Computed values

Crystal & Space group & Method & Shortest Se–X distance (X in the first shell) [Å] & Distance from selenium to the furthest atom in its first coordination sphere [Å] \\
\hline
W3MoS4Se4 & #6 & PBE+D3(BJ) & 2.523 & 2.537 \\